1. scandium gallium aluminum nitride (ScGa₃Al₃N₇) in R3m: r²SCAN+D3(BJ) theoretical largest energy gap near the Fermi level 1.799 eV, theoretical energy of the lowest unoccupied state relative to the highest occupied state 1.799 eV
2. intermetallic La₃CoAl₃Sn₂ in P31m: LAK (remark: doubtful: the average over energy may be far from the value at the Fermi level itself, and can even change the other way) D(E) averaged from about 0.4 eV below to about 0.4 eV above E_F 0.459 states/eV per atom